Computed values

compound; system; method; remark; net Ir atom uptake per ALD cycle at 400 °C [atoms/nm²]
thermal ALD of Ir on Ir(111) from Ir(CH2CHCH2)3, then O3; doses: 10 Pa for 2 s then 100 Pa for 10 s, with 5 s purges; a mean-field microkinetic model on rev-vdW-DF2 (worse than guessing on published processes); "this model missed its lab check; the precursor already loosens a ligand as it lands; the model has no sink for the precursor's carbon, so any that stays limits growth; saturation is unsure, as dense layers rebuild the surface; unlimited, CVD-like growth from an endless supply of gas, with solid C favoured"; 0.26